DFT results

- full-Heusler FeCo2Si, (001) in-plane biaxial strain of +0.5%: PW91 calculated band gap 0.00 eV
- Hf2TiO6 (P-3m1, #164), using the Hf2ZrO6 cell parameters: r2SCAN calculated band gap 2.10 eV